We ran PBEsol on ruthenium silicide (Ru2Si) (#225) and found that its formation energy is -0.10 eV/atom.
We ran HSE06 on NaBaCdBi intermetallic (#129) and found that its formation energy is -0.43 eV/atom.
We ran MACE-MPA-0 (machine-learned potential) on Sc4Co2Cu intermetallic (#166) and found that its formation energy is -0.24 eV/atom.
When Pb4GeSe2Te3 (#107) is calculated with r2SCAN, the formation energy is -0.44 eV/atom.
When Cu2MgSnSTe3 (#8) is calculated with r2SCAN, the formation energy is -0.46 eV/atom.
We ran MACE-MPA-0+D3(BJ) (machine-learned potential) on spinel MgIn2Se4 and found that its formation energy is -0.74 eV/atom.
We ran SevenNet-l3i5 (machine-learned potential) on Ti7Nb6 intermetallic (#166) and found that its formation energy is 0.14 eV/atom.
When WZn12 intermetallic (#204) is calculated with HSE06 (remark: doubtful: it includes the strain energy of another functional's geometry), the formation energy is 0.17 eV/atom.
We ran TM on BaPd2Zn (Pmmn) (remark: doubtful: it includes the strain energy of another functional's geometry) and found that its formation energy is -0.45 eV/atom.
When In2GaN3 (P-4m2) is calculated with PET-OMAD-S+D3(BJ) (machine-learned potential), the formation energy is -0.23 eV/atom.
When Mo3Pt12Al intermetallic (#123) is calculated with HSE06 (remark: doubtful: it includes the strain energy of another functional's geometry), the formation energy is -0.38 eV/atom.
When ScTiP2 (P4/mmm) is calculated with PET-OMAD-S (machine-learned potential), the formation energy is -1.34 eV/atom.
We ran TM on BaPd intermetallic (#62) (remark: doubtful: it includes the strain energy of another functional's geometry) and found that its formation energy is -0.39 eV/atom.
We ran r2SCAN on Ba2CoPO6 (#225) (in the ferromagnetic phase) (remark: doubtful: the run may have ended in a false, metastable or unconverged electronic or spin state) and found that its formation energy is -2.21 eV/atom.
When iron bismuth selenide (Fe5BiSe4) (#71) is calculated with r2SCAN (remark: not the ground state), the formation energy is 0.07 eV/atom.
We ran r²SCAN+SOC on TaNbInC (P-3m1) and found that its formation energy is -0.53 eV/atom.
We ran MS-B86bl on HfNI (#129) (remark: doubtful: it includes the strain energy of another functional's geometry) and found that its formation energy is -1.26 eV/atom.
We ran HSE06 on PbB2HfO6 (R-3) and found that its formation energy is -2.67 eV/atom.
We ran BLYP on YSc3Ru6Ni2 intermetallic (#160) (remark: doubtful: it includes the strain energy of another functional's geometry) and found that its formation energy is -0.45 eV/atom.
We ran MACE-MPA-0 (machine-learned potential) on HfZrVN2 (Cm) and found that its formation energy is -1.36 eV/atom.
We ran PBEsol on Mn4Al3 (I4/mmm) and found that its formation energy is -0.24 eV/atom.
We ran PBEsol on FeIrNiGa intermetallic (#216) and found that its formation energy is -0.20 eV/atom.
We ran PBEsol+D3 on CuBi2S3F (P21/m) and found that its formation energy is -0.85 eV/atom.
We ran AM05 on indium gallium aluminum phosphide (In3GaAl2P6) (#21) (remark: doubtful: it includes the strain energy of another functional's geometry) and found that its formation energy is -0.33 eV/atom.
When Hf4Fe3Pt (Pmmm) (spins ferromagnetic) is calculated with r2SCAN, the formation energy is -0.41 eV/atom.
We ran MACE-MPA-0 (machine-learned potential) on TaNi intermetallic (#221) and found that its formation energy is -0.08 eV/atom.
When In3GaAs2Sb2 (#6) is calculated with HSE06 (remark: doubtful: it includes the strain energy of another functional's geometry), the formation energy is -0.24 eV/atom.
We ran AM05 on Sc3VO6 (R3) (remark: doubtful: it includes the strain energy of another functional's geometry) and found that its formation energy is -3.14 eV/atom.
We ran HSE06 on Al8N3As4Sb (#156) (remark: doubtful: it includes the strain energy of another functional's geometry) and found that its formation energy is -0.44 eV/atom.
When LaAgOSe (#129) is calculated with r2SCAN, the formation energy is -2.25 eV/atom.
When Hf2Mn3Ru (R-3m) is calculated with GAM (remark: doubtful: it includes the strain energy of another functional's geometry), the formation energy is -0.10 eV/atom.
We ran PET-OMat-S (machine-learned potential) on zirconium lead phosphide (Zr2PbP) (#194) and found that its formation energy is -0.88 eV/atom.